Relaxed structures from a DFT study of Ni on Al's site at the threading edge (a-type) dislocation in AlN (P63mc)

They can include metastable forms and reference structures, such as a clean host or a free molecule. Learned potentials proposed many of the starting structures, and made any amorphous part.

The defect in the dipole's cell (Al339N340Ni, net moment 3 μB), relaxed in r2SCAN:
680
Lattice="26.4386 0 -0.0002 1.6211 26.9622 -0.0001 0 0 9.9566" pbc="T T T"
Al 20.938 19.044 0.001
Al 23.449 19.021 0.004
Al 20.379 21.891 0.013
Al 23.943 21.864 0.008
N 8.98 9.059 1.822
N 22.189 16.232 1.841
N 18.92 0.208 1.899
N 22.188 0.181 1.898
N 15.625 0.344 1.9
N 25.48 0.264 1.898
N 2.366 0.422 1.897
N 12.301 0.539 1.9
N 5.696 0.587 1.899
N 8.998 0.648 1.901
N 20.569 2.834 1.895
N 23.808 2.847 1.895
N 0.64 2.941 1.896
N 17.324 2.905 1.897
N 3.958 3.103 1.898
N 14.035 3.06 1.899
N 7.323 3.301 1.902
N 10.681 3.278 1.902
N 19.007 5.523 1.892
N 22.189 5.489 1.891
N 25.38 5.533 1.892
N 15.803 5.636 1.897
N 2.167 5.655 1.898
N 12.528 5.841 1.906
N 5.463 5.87 1.906
N 8.982 6.244 1.931
N 20.658 8.191 1.883
N 23.725 8.192 1.883
N 17.613 8.285 1.884
N 26.778 8.29 1.883
N 3.334 8.477 1.88
N 14.625 8.464 1.881
N 11.751 8.736 1.858
N 6.204 8.762 1.856
N 22.191 10.886 1.874
N 19.209 10.955 1.875
N 25.176 10.952 1.875
N 1.68 11.143 1.878
N 16.27 11.142 1.878
N 4.584 11.387 1.872
N 13.367 11.375 1.873
N 7.483 11.626 1.858
N 10.477 11.619 1.859
N 20.716 13.609 1.865
N 23.665 13.603 1.864
N 17.807 13.818 1.875
N 26.577 13.808 1.874
N 3.049 14.044 1.876
N 14.897 14.044 1.877
N 5.98 14.245 1.871
N 11.972 14.243 1.872
N 8.978 14.314 1.869
N 19.332 16.474 1.867
N 25.049 16.454 1.866
N 1.507 16.706 1.877
N 16.434 16.719 1.878
N 4.457 16.893 1.877
N 13.489 16.898 1.878
N 7.462 16.986 1.878
N 10.489 16.988 1.878
N 20.906 19.132 1.855
N 23.479 19.116 1.855
N 18.075 19.375 1.876
N 26.296 19.352 1.874
N 2.832 19.523 1.881
N 15.104 19.543 1.881
N 5.885 19.636 1.883
N 12.061 19.647 1.884
N 8.975 19.678 1.934
N 23.932 21.835 1.905
N 20.399 21.856 1.905
N 27.316 22.048 1.898
N 17.034 22.089 1.898
N 4.15 22.211 1.892
N 13.784 22.247 1.893
N 7.371 22.308 1.892
N 10.579 22.322 1.892
N 22.169 24.473 1.903
N 25.494 24.542 1.902
N 18.846 24.589 1.903
N 2.396 24.717 1.897
N 15.518 24.79 1.898
N 5.703 24.875 1.896
N 12.236 24.929 1.897
N 8.976 24.956 1.896
Al 22.188 20.661 2.373
Al 18.934 2.015 2.474
Al 22.189 1.987 2.474
Al 15.654 2.149 2.475
Al 25.459 2.064 2.475
Al 2.328 2.217 2.476
Al 12.328 2.348 2.476
Al 5.668 2.393 2.476
Al 8.998 2.466 2.476
Al 20.59 4.632 2.477
Al 23.793 4.643 2.477
Al 0.579 4.735 2.478
Al 17.381 4.704 2.477
Al 3.854 4.893 2.48
Al 14.13 4.856 2.48
Al 7.223 5.097 2.497
Al 10.789 5.071 2.502
Al 19.105 7.319 2.48
Al 22.191 7.284 2.479
Al 25.283 7.328 2.48
Al 1.909 7.447 2.482
Al 16.05 7.431 2.482
Al 4.902 7.635 2.484
Al 13.061 7.613 2.485
Al 7.717 7.939 2.493
Al 10.229 7.917 2.49
Al 20.681 9.981 2.478
Al 23.702 9.982 2.478
Al 17.684 10.08 2.479
Al 26.704 10.084 2.479
Al 3.215 10.276 2.478
Al 14.739 10.265 2.478
Al 6.113 10.537 2.474
Al 11.839 10.517 2.474
Al 8.978 10.759 2.472
Al 19.208 12.738 2.476
Al 22.189 12.662 2.475
Al 25.173 12.734 2.476
Al 1.664 12.939 2.476
Al 16.284 12.941 2.476
Al 4.575 13.175 2.476
Al 13.374 13.166 2.475
Al 7.495 13.377 2.477
Al 10.459 13.372 2.477
Al 20.702 15.371 2.472
Al 23.673 15.364 2.472
Al 17.812 15.611 2.474
Al 26.57 15.597 2.474
Al 3.038 15.838 2.476
Al 14.907 15.84 2.476
Al 5.982 16.02 2.477
Al 11.967 16.019 2.477
Al 8.976 16.085 2.479
Al 22.187 17.961 2.453
Al 24.958 18.235 2.467
Al 19.42 18.261 2.467
Al 1.399 18.5 2.476
Al 16.537 18.515 2.476
Al 4.389 18.678 2.476
Al 13.554 18.685 2.476
Al 7.434 18.766 2.475
Al 10.516 18.768 2.475
Al 18.628 21.114 2.451
Al 25.717 21.083 2.45
Al 2.57 21.295 2.467
Al 15.355 21.319 2.468
Al 5.788 21.418 2.473
Al 12.157 21.431 2.473
Al 8.977 21.474 2.471
Al 23.843 23.636 2.464
Al 20.488 23.657 2.464
Al 27.208 23.833 2.47
Al 17.134 23.879 2.47
Al 4.085 23.997 2.472
Al 13.844 24.038 2.473
Al 7.355 24.098 2.473
Al 10.599 24.113 2.473
Al 22.17 26.293 2.471
Al 25.468 26.35 2.472
Al 18.871 26.4 2.472
Al 2.357 26.51 2.474
Al 15.549 26.592 2.473
Al 5.681 26.67 2.474
Al 12.25 26.732 2.474
Al 8.977 26.757 2.473
N 7.687 7.845 4.344
N 10.261 7.829 4.344
N 8.977 10.729 4.33
N 20.69 15.341 4.348
N 23.684 15.335 4.347
N 22.186 17.902 4.311
N 19.416 18.226 4.347
N 24.962 18.198 4.345
N 18.933 2.035 4.386
N 22.19 2.006 4.385
N 25.461 2.089 4.385
N 2.33 2.246 4.386
N 15.65 2.173 4.388
N 5.672 2.421 4.391
N 12.322 2.374 4.392
N 8.998 2.489 4.392
N 20.591 4.644 4.38
N 17.385 4.716 4.382
N 23.792 4.658 4.38
N 0.576 4.752 4.382
N 3.848 4.914 4.387
N 14.134 4.874 4.387
N 7.234 5.127 4.394
N 10.768 5.106 4.394
N 19.109 7.316 4.372
N 22.192 7.284 4.372
N 25.278 7.327 4.372
N 1.894 7.439 4.37
N 16.064 7.42 4.371
N 4.869 7.609 4.364
N 13.092 7.587 4.365
N 20.678 9.971 4.366
N 23.704 9.972 4.366
N 17.678 10.064 4.367
N 26.709 10.069 4.366
N 14.733 10.243 4.367
N 3.22 10.255 4.366
N 6.117 10.507 4.355
N 11.835 10.488 4.357
N 22.189 12.646 4.359
N 19.195 12.717 4.361
N 25.186 12.714 4.36
N 1.679 12.917 4.365
N 16.269 12.918 4.366
N 13.361 13.144 4.364
N 4.588 13.153 4.363
N 7.502 13.358 4.354
N 10.451 13.352 4.354
N 17.8 15.587 4.362
N 26.582 15.574 4.361
N 3.047 15.819 4.367
N 14.897 15.82 4.367
N 5.99 16.008 4.363
N 11.959 16.006 4.364
N 8.976 16.075 4.362
N 1.393 18.484 4.369
N 16.543 18.498 4.37
N 4.387 18.672 4.372
N 13.555 18.676 4.372
N 7.438 18.768 4.372
N 10.512 18.769 4.372
N 22.183 20.718 4.421
N 18.639 21.12 4.395
N 25.702 21.092 4.395
N 2.559 21.307 4.387
N 15.365 21.327 4.387
N 5.784 21.43 4.381
N 12.162 21.44 4.381
N 8.977 21.479 4.38
N 20.486 23.684 4.391
N 23.843 23.661 4.391
N 17.133 23.902 4.388
N 27.208 23.859 4.387
N 4.086 24.022 4.385
N 7.357 24.118 4.383
N 10.599 24.131 4.383
N 13.844 24.058 4.386
N 22.169 26.314 4.39
N 18.867 26.424 4.389
N 25.47 26.375 4.388
N 2.359 26.541 4.386
N 15.543 26.619 4.389
N 5.685 26.699 4.387
N 8.979 26.782 4.387
N 12.247 26.755 4.388
Al 12.539 5.848 4.941
Al 5.448 5.878 4.939
Al 8.977 6.301 4.862
Al 8.979 9 4.942
Al 18.917 0.232 4.963
Al 22.189 0.205 4.963
Al 25.483 0.293 4.963
Al 15.619 0.371 4.962
Al 2.369 0.453 4.963
Al 5.698 0.613 4.962
Al 12.297 0.563 4.961
Al 8.996 0.669 4.96
Al 17.324 2.925 4.962
Al 20.569 2.852 4.963
Al 23.809 2.868 4.962
Al 0.641 2.966 4.962
Al 3.957 3.129 4.96
Al 14.034 3.084 4.959
Al 7.323 3.326 4.954
Al 10.679 3.305 4.953
Al 19.011 5.532 4.961
Al 22.19 5.5 4.962
Al 25.376 5.545 4.961
Al 15.813 5.644 4.957
Al 2.156 5.667 4.956
Al 20.659 8.189 4.965
Al 23.724 8.191 4.965
Al 17.616 8.277 4.966
Al 26.775 8.284 4.965
Al 14.631 8.447 4.965
Al 3.327 8.462 4.965
Al 6.209 8.726 4.956
Al 11.747 8.7 4.956
Al 19.202 10.941 4.967
Al 22.191 10.875 4.967
Al 25.182 10.939 4.967
Al 1.69 11.124 4.965
Al 16.26 11.122 4.965
Al 4.596 11.364 4.963
Al 13.355 11.351 4.964
Al 7.493 11.597 4.962
Al 10.464 11.59 4.962
Al 20.708 13.588 4.966
Al 23.672 13.583 4.966
Al 17.793 13.795 4.964
Al 26.591 13.786 4.964
Al 3.064 14.022 4.965
Al 14.883 14.021 4.965
Al 5.993 14.227 4.966
Al 11.959 14.223 4.966
Al 8.977 14.299 4.964
Al 22.189 16.202 4.961
Al 19.328 16.444 4.963
Al 25.053 16.424 4.963
Al 1.513 16.685 4.967
Al 16.428 16.696 4.967
Al 4.463 16.878 4.969
Al 13.483 16.882 4.969
Al 7.464 16.978 4.965
Al 10.486 16.979 4.965
Al 20.938 19.044 4.979
Al 23.449 19.021 4.982
Al 18.106 19.349 4.974
Al 26.264 19.326 4.973
Al 2.818 19.514 4.972
Al 15.118 19.531 4.972
Al 5.881 19.635 4.967
Al 12.064 19.644 4.967
Al 8.975 19.679 4.956
Al 20.378 21.891 4.991
Al 23.943 21.864 4.986
Al 17.037 22.106 4.969
Al 27.312 22.069 4.969
Al 4.147 22.228 4.967
Al 7.372 22.321 4.964
Al 10.579 22.333 4.964
Al 13.787 22.259 4.967
Al 22.168 24.497 4.965
Al 18.839 24.615 4.965
Al 25.498 24.57 4.965
Al 2.398 24.746 4.965
Al 15.514 24.814 4.964
Al 5.706 24.899 4.965
Al 12.234 24.948 4.964
Al 8.977 24.976 4.964
N 11.751 8.736 6.837
N 6.204 8.762 6.834
N 8.98 9.059 6.8
N 4.584 11.387 6.85
N 7.483 11.626 6.836
N 10.477 11.62 6.837
N 20.716 13.609 6.843
N 23.665 13.603 6.843
N 5.981 14.247 6.85
N 8.978 14.314 6.848
N 22.189 16.232 6.819
N 19.332 16.474 6.846
N 25.049 16.454 6.844
N 20.905 19.132 6.833
N 23.479 19.116 6.833
N 18.92 0.208 6.877
N 22.188 0.181 6.876
N 15.625 0.344 6.878
N 25.48 0.264 6.876
N 2.367 0.422 6.876
N 12.301 0.539 6.878
N 5.696 0.587 6.877
N 8.997 0.648 6.879
N 20.569 2.834 6.873
N 23.808 2.847 6.873
N 0.64 2.941 6.874
N 17.324 2.905 6.875
N 3.958 3.103 6.876
N 14.035 3.06 6.877
N 7.323 3.301 6.88
N 10.68 3.278 6.88
N 19.007 5.523 6.871
N 22.189 5.489 6.869
N 25.38 5.533 6.871
N 15.803 5.636 6.876
N 2.167 5.655 6.876
N 12.528 5.841 6.884
N 5.463 5.87 6.884
N 8.982 6.244 6.91
N 20.658 8.191 6.861
N 23.725 8.192 6.861
N 17.613 8.285 6.862
N 26.778 8.29 6.861
N 3.334 8.477 6.858
N 14.625 8.464 6.859
N 22.191 10.886 6.852
N 19.209 10.955 6.854
N 25.176 10.952 6.853
N 1.68 11.143 6.856
N 16.27 11.142 6.857
N 13.367 11.375 6.851
N 17.806 13.818 6.853
N 26.577 13.808 6.852
N 3.049 14.044 6.854
N 14.897 14.044 6.855
N 11.972 14.245 6.85
N 1.508 16.706 6.855
N 16.433 16.719 6.856
N 4.458 16.893 6.856
N 13.488 16.899 6.857
N 7.463 16.988 6.851
N 10.487 16.989 6.851
N 18.075 19.375 6.854
N 26.297 19.352 6.853
N 2.833 19.523 6.859
N 15.103 19.542 6.86
N 5.887 19.636 6.857
N 12.059 19.648 6.857
N 8.975 19.679 6.852
N 23.932 21.835 6.884
N 20.399 21.856 6.883
N 27.317 22.048 6.876
N 17.034 22.088 6.877
N 4.15 22.211 6.871
N 13.784 22.247 6.872
N 7.371 22.305 6.866
N 10.578 22.319 6.866
N 22.169 24.473 6.881
N 25.494 24.542 6.88
N 18.846 24.589 6.881
N 2.396 24.717 6.875
N 15.518 24.79 6.877
N 5.704 24.874 6.874
N 12.235 24.928 6.875
N 8.976 24.955 6.875
Al 22.187 17.961 7.431
Al 24.958 18.235 7.445
Al 19.419 18.261 7.445
Al 7.444 18.773 7.443
Al 10.505 18.775 7.443
Al 22.188 20.661 7.351
Al 18.628 21.114 7.43
Al 25.717 21.083 7.428
Al 2.57 21.295 7.445
Al 15.355 21.318 7.446
Al 5.789 21.418 7.449
Al 12.157 21.431 7.449
Al 8.977 21.462 7.44
Al 23.843 23.636 7.442
Al 20.488 23.657 7.442
Al 27.208 23.833 7.448
Al 17.134 23.879 7.448
Al 22.17 26.293 7.449
Al 18.934 2.015 7.453
Al 22.189 1.987 7.453
Al 15.654 2.149 7.453
Al 25.459 2.064 7.454
Al 2.328 2.216 7.454
Al 12.328 2.348 7.454
Al 5.668 2.393 7.454
Al 8.998 2.465 7.454
Al 20.59 4.632 7.455
Al 23.793 4.644 7.455
Al 0.579 4.735 7.456
Al 17.381 4.704 7.456
Al 3.854 4.893 7.458
Al 14.13 4.856 7.458
Al 7.223 5.097 7.475
Al 10.789 5.071 7.481
Al 19.105 7.319 7.458
Al 22.191 7.284 7.457
Al 25.283 7.328 7.458
Al 1.909 7.447 7.461
Al 16.05 7.431 7.461
Al 4.902 7.635 7.462
Al 13.061 7.613 7.463
Al 7.717 7.94 7.471
Al 10.229 7.917 7.468
Al 20.681 9.981 7.457
Al 23.702 9.982 7.456
Al 17.684 10.08 7.458
Al 26.704 10.084 7.458
Al 3.215 10.276 7.456
Al 14.739 10.265 7.456
Al 6.113 10.537 7.452
Al 11.839 10.517 7.452
Al 8.978 10.759 7.45
Al 19.208 12.738 7.455
Al 22.189 12.662 7.453
Al 25.173 12.734 7.454
Al 1.664 12.939 7.454
Al 16.284 12.941 7.454
Al 4.575 13.175 7.454
Al 13.374 13.167 7.453
Al 7.495 13.378 7.455
Al 10.459 13.373 7.455
Al 20.702 15.371 7.451
Al 23.673 15.364 7.451
Al 17.811 15.611 7.453
Al 26.571 15.597 7.453
Al 3.038 15.838 7.454
Al 14.906 15.841 7.455
Al 5.985 16.023 7.456
Al 11.964 16.022 7.456
Al 8.976 16.086 7.455
Al 1.4 18.499 7.454
Al 16.536 18.515 7.454
Al 4.392 18.679 7.454
Al 13.55 18.686 7.455
Al 4.086 23.997 7.45
Al 13.844 24.038 7.451
Al 7.356 24.094 7.452
Al 10.598 24.11 7.452
Al 25.468 26.35 7.45
Al 18.871 26.4 7.45
Al 2.357 26.51 7.452
Al 15.548 26.592 7.451
Al 5.682 26.67 7.452
Al 12.25 26.731 7.452
Al 8.977 26.757 7.452
N 25.278 7.327 9.35
N 1.894 7.439 9.348
N 16.064 7.42 9.349
N 4.869 7.609 9.342
N 13.092 7.586 9.343
N 7.687 7.845 9.322
N 10.261 7.829 9.323
N 20.678 9.971 9.344
N 23.704 9.972 9.344
N 17.678 10.064 9.345
N 26.709 10.069 9.345
N 14.734 10.243 9.345
N 3.22 10.255 9.344
N 6.117 10.507 9.333
N 11.835 10.487 9.335
N 8.977 10.728 9.308
N 22.189 12.646 9.337
N 19.195 12.717 9.339
N 25.186 12.714 9.339
N 1.679 12.917 9.344
N 16.269 12.918 9.344
N 13.361 13.143 9.342
N 4.588 13.153 9.341
N 7.501 13.356 9.332
N 10.451 13.351 9.332
N 20.69 15.341 9.326
N 23.684 15.335 9.325
N 17.799 15.587 9.34
N 26.582 15.574 9.339
N 3.048 15.819 9.345
N 14.897 15.821 9.346
N 5.99 16.006 9.343
N 11.958 16.003 9.343
N 8.976 16.071 9.341
N 22.186 17.902 9.289
N 19.416 18.226 9.325
N 24.962 18.198 9.323
N 1.392 18.484 9.347
N 16.543 18.498 9.348
N 7.404 18.747 9.333
N 10.545 18.748 9.333
N 8.977 21.524 9.342
N 18.933 2.035 9.364
N 22.19 2.007 9.363
N 25.461 2.089 9.363
N 2.33 2.246 9.364
N 15.65 2.173 9.366
N 5.672 2.42 9.369
N 12.322 2.375 9.37
N 8.998 2.489 9.37
N 20.591 4.644 9.359
N 17.385 4.716 9.361
N 23.792 4.658 9.358
N 0.575 4.752 9.36
N 3.848 4.914 9.365
N 14.134 4.874 9.366
N 7.234 5.127 9.373
N 10.768 5.106 9.372
N 19.11 7.316 9.35
N 22.192 7.284 9.35
N 4.386 18.673 9.351
N 13.556 18.678 9.351
N 22.183 20.718 9.399
N 18.64 21.121 9.373
N 25.702 21.092 9.373
N 2.558 21.307 9.365
N 15.366 21.327 9.365
N 5.782 21.432 9.359
N 12.164 21.442 9.359
N 20.487 23.684 9.369
N 23.843 23.661 9.369
N 17.133 23.903 9.366
N 27.207 23.86 9.365
N 4.085 24.023 9.364
N 7.354 24.119 9.362
N 10.601 24.132 9.362
N 13.845 24.059 9.364
N 22.169 26.314 9.368
N 18.867 26.424 9.367
N 25.47 26.375 9.366
N 2.359 26.541 9.365
N 15.544 26.619 9.367
N 5.685 26.7 9.365
N 8.979 26.781 9.366
N 12.248 26.756 9.366
Al 8.977 6.301 9.841
Al 18.917 0.232 9.941
Al 22.189 0.205 9.941
Al 25.483 0.293 9.941
Al 15.62 0.371 9.94
Al 2.369 0.453 9.941
Al 5.698 0.612 9.94
Al 12.297 0.564 9.939
Al 8.996 0.669 9.939
Al 17.324 2.925 9.94
Al 20.569 2.852 9.941
Al 23.809 2.868 9.94
Al 0.64 2.966 9.94
Al 3.957 3.129 9.938
Al 14.034 3.084 9.938
Al 7.323 3.326 9.932
Al 10.679 3.305 9.931
Al 19.011 5.532 9.94
Al 22.19 5.5 9.94
Al 25.376 5.545 9.939
Al 15.813 5.644 9.936
Al 2.156 5.667 9.935
Al 12.539 5.848 9.919
Al 5.448 5.878 9.918
Al 20.659 8.189 9.943
Al 23.724 8.191 9.943
Al 17.616 8.277 9.944
Al 26.775 8.284 9.943
Al 14.631 8.447 9.944
Al 3.327 8.462 9.943
Al 6.208 8.725 9.934
Al 11.747 8.7 9.935
Al 8.979 8.999 9.921
Al 19.202 10.941 9.945
Al 22.191 10.875 9.945
Al 25.182 10.939 9.945
Al 1.69 11.124 9.943
Al 16.26 11.122 9.944
Al 4.596 11.363 9.942
Al 13.355 11.35 9.942
Al 7.493 11.596 9.94
Al 10.465 11.589 9.94
Al 20.708 13.588 9.945
Al 23.672 13.583 9.945
Al 17.793 13.795 9.943
Al 26.591 13.786 9.943
Al 3.064 14.023 9.943
Al 14.882 14.022 9.943
Al 5.993 14.225 9.944
Al 11.959 14.221 9.944
Al 8.977 14.296 9.942
Al 22.189 16.202 9.94
Al 19.327 16.444 9.941
Al 25.053 16.424 9.942
Al 1.513 16.685 9.945
Al 16.428 16.697 9.945
Al 4.464 16.878 9.946
Al 13.481 16.882 9.946
Al 7.467 16.972 9.95
Al 10.483 16.973 9.95
Al 15.119 19.532 9.95
Ni 8.975 19.682 9.947
Al 17.038 22.107 9.947
Al 27.311 22.07 9.947
Al 4.145 22.229 9.945
Al 7.364 22.321 9.948
Al 10.586 22.333 9.948
Al 13.789 22.26 9.945
Al 22.168 24.497 9.943
Al 18.84 24.615 9.943
Al 25.497 24.57 9.943
Al 2.397 24.747 9.943
Al 15.515 24.814 9.942
Al 5.704 24.9 9.943
Al 12.235 24.949 9.942
Al 8.977 24.974 9.941
Al 18.106 19.349 9.952
Al 26.264 19.326 9.952
Al 2.816 19.515 9.95
Al 5.878 19.641 9.952
Al 12.067 19.65 9.952
